Calculated properties

compound	system	theory	remark	result
wurtzite AlN with B on 12.5% of the cation sites and Y on 12.5% of the cation sites	stress-free, one quasi-random Al36B6Y6N48 cell	r2SCAN+rVV10	-	effective coordination number of Al 3.9; mean bond length of aluminum atoms 1.897 Å; effective coordination number of Y 4.0; mean bond length of yttrium atoms 2.200 Å; effective coordination number of B 3.1; mean bond length of boron atoms 1.530 Å
monoclinic P21/c HfO₂ co-doped with Al (6.25%) and Ta (6.25%) on the cation sublattice	0% biaxial strain relative to the polar phase's (001) plane, lowest-energy orientation for this phase, one Hf₂₈Al₂Ta₂O₆₄ SQS cell	r2SCAN+rVV10	-	effective coordination number of Al 5.3; mean bond length of aluminum atoms 1.948 Å; effective coordination number of Hf 6.7; mean bond length of hafnium atoms 2.123 Å; effective coordination number of Ta 6.6; mean bond length of tantalum atoms 2.040 Å
wurtzite Al0.75Sc0.25N with Mg on 8.33% of the cation sites and Zr on 8.33% of the cation sites	stress-free, one quasi-random Al28Sc12Zr4Mg4N48 cell	r2SCAN+rVV10	-	effective coordination number of Al 3.9; mean bond length of aluminum atoms 1.906 Å; effective coordination number of Zr 4.0; mean bond length of zirconium atoms 2.060 Å; effective coordination number of Sc 4.0; mean bond length of scandium atoms 2.085 Å
Gd-doped layered hexagonal AlN (8.33% of cation sites, layers held flat)	relaxed lattice parameters and positions (zero stress), one Al₄₄Gd₄N₄₈ SQS, no configurational averaging	r2SCAN+rVV10	-	effective coordination number of Al 4.4; mean bond length of aluminum atoms 1.952 Å; effective coordination number of Gd 4.9; mean bond length of gadolinium atoms 2.233 Å; effective coordination number of N 4.3; mean bond length of nitrogen atoms 1.961 Å
polar Pca2₁ ZrO₂ containing Al on 6.25% of cation sites together with compensating O-site vacancies on 1.56% of O sites	(111)-oriented film at +1% biaxial strain, single Zr₃₀Al₂O₆₃ special quasirandom structure	r2SCAN+rVV10	-	effective coordination number of Al 5.0; mean bond length of aluminum atoms 1.904 Å; effective coordination number of Zr 6.5; mean bond length of zirconium atoms 2.139 Å; effective coordination number of O 3.2; mean bond length of oxygen atoms 2.121 Å
tetragonal (P42/nmc) ZrO2 with Al on 6.25% of the cation sites and V on 6.25% of the cation sites	stress-free, one quasi-random Zr28Al2V2O64 cell	r2SCAN+rVV10	the tetragonal cell is distorted, and is tetragonal only on average	effective coordination number of Al 4.9; mean bond length of aluminum atoms 1.873 Å; effective coordination number of Zr 6.6; mean bond length of zirconium atoms 2.142 Å; effective coordination number of V 4.0; mean bond length of vanadium atoms 1.734 Å
strontium- and tin-codoped wurtzite AlN, with 4.17% and 4.17% of cation sites occupied, respectively	relaxed lattice parameters and positions (zero stress), one Al₄₄Sr₂Sn₂N₄₈ SQS, no configurational averaging	r2SCAN+rVV10	-	effective coordination number of Al 4.0; mean bond length of aluminum atoms 1.898 Å; effective coordination number of Sr 4.0; mean bond length of strontium atoms 2.344 Å; effective coordination number of Sn 4.0; mean bond length of tin atoms 2.044 Å
AlN, layered hexagonal, buckling suppressed by constraint, cation-site dopants Ca (25%) and Si (25%)	relaxed lattice parameters and positions (zero stress), one Al₂₄Ca₁₂Si₁₂N₄₈ SQS, no configurational averaging	r2SCAN+rVV10	-	effective coordination number of Al 4.0; mean bond length of aluminum atoms 1.928 Å; effective coordination number of Ca 4.6; mean bond length of calcium atoms 2.290 Å; effective coordination number of Si 3.7; mean bond length of silicon atoms 1.778 Å
rs-AlN doped with 6.25 cat.% Zn and compensated by V_N on 2.08% of the N sites	relaxed lattice parameters and positions (zero stress), one Al₄₅Zn₃N₄₇ SQS, no configurational averaging	r2SCAN+rVV10	-	effective coordination number of Al 5.9; mean bond length of aluminum atoms 2.018 Å; effective coordination number of Zn 5.3; mean bond length of zinc atoms 2.091 Å; effective coordination number of N 5.9; mean bond length of nitrogen atoms 2.021 Å
layered hexagonal (held flat) Al0.67Sc0.33N with La on 8.33% of the cation sites	clamped to the wurtzite phase's (0001) plane at +2% biaxial strain, one quasi-random Al28Sc16La4N48 cell	r2SCAN+rVV10	-	effective coordination number of Al 3.7; mean bond length of aluminum atoms 1.909 Å; effective coordination number of Sc 4.3; mean bond length of scandium atoms 2.082 Å; effective coordination number of La 4.6; mean bond length of lanthanum atoms 2.311 Å
rock salt AlN with Zn on 8.33% of the cation sites and V on 4.17% of the cation sites	stress-free, one quasi-random Al42Zn4V2N48 cell	r2SCAN+rVV10	-	effective coordination number of Al 5.9; mean bond length of aluminum atoms 2.022 Å; effective coordination number of V 5.4; mean bond length of vanadium atoms 1.963 Å; effective coordination number of Zn 5.9; mean bond length of zinc atoms 2.120 Å
magnesium- and silicon-codoped wurtzite AlN, with 16.7% and 16.7% of cation sites occupied, respectively	(0001)-oriented film at -3% biaxial strain, single Al₃₂Mg₈Si₈N₄₈ special quasirandom structure	r2SCAN+rVV10	-	effective coordination number of Al 3.9; mean bond length of aluminum atoms 1.857 Å; effective coordination number of Mg 3.9; mean bond length of magnesium atoms 1.993 Å; effective coordination number of Si 3.9; mean bond length of silicon atoms 1.749 Å
tetragonal (P42/nmc) phase of HfO₂ doped with Al on 6.25% of cation sites, with 1.56% of the O sites vacant for charge compensation	+1% biaxial strain relative to the polar phase's (111) plane, lowest-energy orientation for this phase, one Hf₃₀Al₂O₆₃ SQS cell	r2SCAN+rVV10	the tetragonal cell is distorted, and is tetragonal only on average	effective coordination number of Al 4.0; mean bond length of aluminum atoms 1.803 Å; effective coordination number of Hf 6.4; mean bond length of hafnium atoms 2.129 Å; effective coordination number of O 3.1; mean bond length of oxygen atoms 2.102 Å
wurtzite Al₀.₇₅Sc₀.₂₅N containing 16.7 at.% yttrium relative to total cations	(0001)-oriented film at -3% biaxial strain, single Al₂₈Sc₁₂Y₈N₄₈ special quasirandom structure	r2SCAN+rVV10	-	effective coordination number of Al 4.0; mean bond length of aluminum atoms 1.898 Å; effective coordination number of Y 4.0; mean bond length of yttrium atoms 2.195 Å; effective coordination number of Sc 4.0; mean bond length of scandium atoms 2.074 Å
wurtzite Al₀.₆₇Sc₀.₃₃N alloyed with Ca at 8.33% of the metal sites and O at 8.33% of the non-metal sites	relaxed lattice parameters and positions (zero stress), one Al₂₈Sc₁₆Ca₄N₄₄O₄ SQS, no configurational averaging	r2SCAN+rVV10	-	effective coordination number of Al 4.0; mean bond length of aluminum atoms 1.908 Å; effective coordination number of Sc 4.0; mean bond length of scandium atoms 2.080 Å; effective coordination number of Ca 4.2; mean bond length of calcium atoms 2.255 Å
wurtzite AlN with Zr on 6.25% of the cation sites and compensating vacancies on 2.08% of the cation sites	(0001) film at 0% biaxial strain, one quasi-random Al44Zr3N48 cell	r2SCAN+rVV10	-	effective coordination number of Al 4.0; mean bond length of aluminum atoms 1.892 Å; effective coordination number of Zr 3.9; mean bond length of zirconium atoms 2.055 Å; effective coordination number of N 3.9; mean bond length of nitrogen atoms 1.898 Å